Calculated properties

Formula	Case	Theory	Remark	Result
amorphous gallium-zinc oxide (1:5 Ga:Zn)	Zn atom (bonded to 4 O at 1.92 to 2.06 Å), pristine, quenched model 3	HSE06 on r2SCAN geometries	such values missed their lab check; a learned potential made the glass	⁶⁷Zn NQCC (C_Q) -22.8 MHz
amorphous gallium-zinc oxide (1:2 Ga:Zn)	Zn atom (with a share of the trapped electrons; neighbours O at 2.01 and 2.05 Å; nearest metal Zn at 2.43 Å; 2.66 Å from the defect) at interstitial H (charge -1; as a hydroxyl; nearest metals Ga at 2.5 Å, Zn at 2.6 Å, Ga at 2.7 Å, Zn at 2.7 Å and Zn at 2.7 Å)	LAK on r2SCAN geometries	such values missed their lab check; a learned potential made the glass; metals trap two of the electrons, and in HSE06 such forms are almost never as stable as charge +1	⁶⁷Zn NQCC (C_Q) 33.9 MHz; asymmetry parameter of the nuclear quadrupole interaction 0.24
amorphous indium-zinc oxide (1:2 In:Zn)	Zn atom (bonded to 4 O at 1.92 to 2.10 Å), pristine, quenched model 7	r²SCAN	such values missed their lab check; a learned potential made the glass; the sign means little, as η is near 1	⁶⁷Zn NQCC (C_Q) -18.9 MHz; asymmetry parameter of the nuclear quadrupole interaction 0.90
amorphous indium-zinc oxide (1:5 In:Zn)	Zn atom (with a share of the trapped electrons; neighbours O at 1.95, 1.95 and 2.07 Å; nearest metal In at 2.68 Å; 1.95 Å from the defect) at an O vacancy (charge 0; the missing O was bonded to 2 In and 2 Zn; nearest metals In at 1.2 Å, Zn at 2.0 Å, In at 2.5 Å, Zn at 2.7 Å and Zn at 3.6 Å)	LAK on r2SCAN geometries	such values missed their lab check; a learned potential made the glass	⁶⁷Zn NQCC (C_Q) 18.7 MHz; asymmetry parameter of the nuclear quadrupole interaction 0.73
amorphous Ga-Zn oxide (Ga:Zn = 1:1)	Zn atom (bonded to 4 O; 3.70 Å from the defect) at an O vacancy with one H 2.8 Å away (charge -1; as H on metal; the missing O was bonded to 2 Ga and 1 Zn; the metals nearest to the vacant site are Ga at 1.5 Å, Zn at 1.9 Å, Ga at 2.1 Å, Zn at 3.3 Å and Ga at 3.4 Å)	r²SCAN	such values missed their lab check; a learned potential made the glass; metals trap two of the electrons	⁶⁷Zn NQCC (C_Q) 23.9 MHz; asymmetry parameter of the nuclear quadrupole interaction 0.66
amorphous mixed oxide of indium, gallium and zinc in the atomic proportions 1:1:4	Zn atom (bonded to 4 O; 3.67 Å from the defect) at an O vacancy (charge 0; the missing O was bonded to 1 In and 3 Zn; nearest metals Zn at 1.5 Å, Zn at 1.6 Å, Zn at 1.6 Å, In at 2.4 Å and Zn at 3.6 Å)	HSE06 on r2SCAN geometries	such values missed their lab check; a learned potential made the glass	⁶⁷Zn NQCC (C_Q) 15.1 MHz
amorphous indium-zinc oxide (1:3 In:Zn)	Zn atom (bonded to 5 O; 3.32 Å from the defect) at an O vacancy holding one H (charge -1; as H on metal; the missing O was bonded to 1 In and 3 Zn; nearest metals In at 1.7 Å, Zn at 1.9 Å, Zn at 2.0 Å, Zn at 2.2 Å and Zn at 3.1 Å)	HSE06 on r2SCAN geometries	such values missed their lab check; a learned potential made the glass; it may ionize in a larger cell; metals trap two of the electrons, and in HSE06 such forms are almost never as stable as charge +1	⁶⁷Zn NQCC (C_Q) -12.4 MHz
amorphous mixed oxide of indium, gallium and zinc in the atomic proportions 5:1:6	Zn atom (bonded to 5 O; to 4 O without the defect; 2.64 Å from the defect) at interstitial H (charge -1; as a hydroxyl; nearest metals Zn at 2.3 Å, Zn at 2.6 Å, In at 2.7 Å, In at 2.9 Å and In at 2.9 Å)	LAK on r2SCAN geometries	such values missed their lab check; a learned potential made the glass; it may ionize in a larger cell; metals trap two of the electrons, and in HSE06 such forms are almost never as stable as charge +1; includes a lasting rearrangement of the glass	⁶⁷Zn NQCC (C_Q) 10.8 MHz
amorphous mixed oxide of indium, gallium and zinc in the atomic proportions 1:3:6	Zn atom (bonded to 5 O at 1.96 to 2.33 Å), pristine, quenched model 5	HSE06 on r2SCAN geometries	such values missed their lab check; a learned potential made the glass	⁶⁷Zn NQCC (C_Q) 11.8 MHz